First-principles data

PBEsol on r²SCAN geometries gives the recoil ejection of H from the surface of amorphous SiO2 bearing free OH, reconstructed and then loaded with 5.5 HF per square nanometre (kick along the outward normal to the H atom and not to its ligands, which has 1 H-F bond to the surface or its ligands and lies 2.42 Å below the highest atom, 1.45 nm² cell at 0 K) (remark: not checked against measurements; a learned potential made the glass) a vertical dissociation energy for removing a neutral hydrogen atom at fixed geometry of 6.22 eV.